Computed values

When a Ga atom (bonded to 4 O; 3.91 Å from the defect) (the higher in shift of 2 such) at interstitial H (charge -1; as H on metal; nearest metals Ga at 1.6 Å, Ga at 1.7 Å, Ga at 2.8 Å, Ga at 3.0 Å and Ga at 3.1 Å) in amorphous Ga-Zn oxide (Ga:Zn = 5:1) is calculated with DFT (r2SCAN) (remark: not checked against measurements; a learned potential made the glass; usually not the lowest form at this charge; without the cell's charged background, about 0.2 eV higher per unit of positive charge; with the core hole its sign may differ), the initial-state Ga 1s core-level binding energy shift relative to the Ga average in the defect-free film is 0.39 eV and the initial-state contribution to the Ga 1s binding energy shift, referenced to the same atom with no defect present is 0.00 eV.